First-principles data

| Compound | Symmetry | Functional | Remark | net magnetization [μ_B/atom] |
|---|---|---|---|---|
| Ba2Sr2Fe4O11 | P4/mmm | DFT (r2SCAN) | - | 0.00 |
| YCrFeSi2 | I-4m2 | DFT (r2SCAN) | - | 0.00 |
| La2NiVO6 | R-3 | r2SCAN+U | - | 0.30 |
| YSb3F12 | R3m | r2SCAN+D3 | - | 0.00 |
| MnCrBr6 | Fdd2 | r2SCAN+U | - | 0.88 |
| Fr2SiS3 | P42/m | r2SCANh | - | 0.00 |
| NbOI2 | C2 | rev-vdW-DF2 | - | 0.00 |
| Pb3ZnSi5O14 | P321 | hybrid DFT (HSE06) | - | 0.00 |
| FeMoCl6 | P2 | r2SCAN+U+rVV10 | - | 0.25 |
| LiMnVO5 | P-6 | r2SCAN+U | - | 0.00 |
| LaY3P4 | Cmmm | r2SCAN+rVV10 | - | 0.00 |
| Sr2PCl | C2/m | DFT (r2SCAN) | - | 0.00 |
| CsVF3 | P63/mmc | r2SCAN+U+rVV10 | - | 0.00 |
| LiCr2O4 | P2/m | DFT (r2SCAN) | - | 0.71 |
| Rb2LiVCl6 | R-3m | DFT (r2SCAN) | - | 0.00 |
| SbSI | Pnma | DFT (r2SCAN) | - | 0.00 |
| Rb2KAuSe2 | R3m | r2SCAN+rVV10 | - | 0.00 |
| CaSnN2 | R-3m | DFT (r2SCAN) | - | 0.00 |
| Lu3AlN | Pm-3m | DFT (r2SCAN) | - | 0.00 |
| K2MgZnSb2 | P-4m2 | rev-vdW-DF2 | - | 0.00 |
| LiCaN2 | P63/mmc | DFT (PBE) | - | 0.00 |
| LaAu3 | P63/mmc | DFT (PBE) | - | 0.00 |
| MgBe2BP2O8(PO4) | C2 | hybrid DFT (HSE06) | - | 0.00 |
| LiBiS2 | R-3m | DFT (r2SCAN) | - | 0.00 |
| RbPbCl3 | Cmmm | r2SCAN+rVV10 | - | 0.00 |
| Ni7Te4 | P-4m2 | DFT (r2SCAN) | - | 0.00 |
| V3PtC | Pm-3m | DFT (r2SCAN) | - | 0.00 |
| Mn2SnOF4 | Imm2 | DFT (r2SCAN) | - | 0.00 |
| MoIrPt | Pnma | DFT (r2SCAN) | - | 0.00 |
| RbNiO2 | C2/m | r2SCAN+U | - | 0.00 |
| Rb2PbO3 | Pnma | DFT (r2SCAN) | - | 0.00 |
| ErPt2Sn | P63/mmc | DFT (r2SCAN) | 4f moments left out | 0.00 |